Ge11Si in Cm, monoclinic, -1% isotropic strain within the (010) plane
functional: GGA-PBEsol
longest center-to-vertex distance in the Si coordination polyhedron: 2.421 angstrom
out-of-plane strain normal to (010): 0.508 %

ordered Hf0.125Ti0.875Si in Cm, monoclinic, ε_[010] = -0.8%, uniaxial
functional: r²SCAN
longest center-to-vertex distance in the Si coordination polyhedron: 2.813 angstrom
mean strain normal to the load axis: 0.231 %

GePdPt3Si3 in Pm, monoclinic, -1.5% isotropic strain within the (100) plane
functional: r²SCAN
longest center-to-vertex distance in the Si coordination polyhedron: 2.913 angstrom
out-of-plane strain normal to (100): 1.624 %

GeHfNiSi in Pm, monoclinic, -2.4% isotropic strain within the (001) plane
functional: GGA-PBE
longest center-to-vertex distance in the Si coordination polyhedron: 2.395 angstrom
out-of-plane strain normal to (001): 2.300 %

ordered Ge0.3Si0.7 in Imm2, orthorhombic, at p = 2 GPa
functional: GGA-PBEsol
longest center-to-vertex distance in the Si coordination polyhedron: 2.377 angstrom
volumetric change: -2.181 %

Ni3PdSi4 in Pm, monoclinic, +3% isotropic strain within the (001) plane
functional: LDA
longest center-to-vertex distance in the Si coordination polyhedron: 2.846 angstrom
out-of-plane strain normal to (001): -3.193 %

CoIrNi2Si4 in Pm, monoclinic, -1.2% isotropic strain within the (001) plane
functional: GGA-PBEsol
longest center-to-vertex distance in the Si coordination polyhedron: 2.671 angstrom
out-of-plane strain normal to (001): 1.223 %

SiTi in Cmmm, orthorhombic, -1.5% isotropic strain within the (001) plane
functional: LDA
longest center-to-vertex distance in the Si coordination polyhedron: 2.773 angstrom
out-of-plane strain normal to (001): 1.299 %

MnP-type NiSi in Pnma, orthorhombic, -1% isotropic strain within the (001) plane
functional: GGA-PBE
longest center-to-vertex distance in the Si coordination polyhedron: 2.650 angstrom
out-of-plane strain normal to (001): 1.035 %

GeO6Si2 in C222, orthorhombic, at p = 5 GPa
functional: r²SCAN
longest center-to-vertex distance in the Si coordination polyhedron: 1.601 angstrom
volumetric change: -3.784 %

GeNi3PtSi3 in Pm, monoclinic, +0.8% isotropic strain within the (001) plane
functional: GGA-PBE
longest center-to-vertex distance in the Si coordination polyhedron: 2.874 angstrom
out-of-plane strain normal to (001): -0.861 %

O3SiZn in Ibam, orthorhombic, ε_[001] = +1.2%, uniaxial
functional: GGA-PBE
longest center-to-vertex distance in the Si coordination polyhedron: 1.647 angstrom
mean strain normal to the load axis: -0.591 %